{"compound": "tetragonal KLiHfF6", "space_group": "P42/mmc, No. 131", "method": "PBE", "net magnetization [Bohr magnetons per atom]": 0.00}
{"compound": "rhombohedral NaMo4S8", "space_group": "R3m, No. 160", "method": "r²SCAN", "ΔEf [eV atom⁻¹]": -0.97}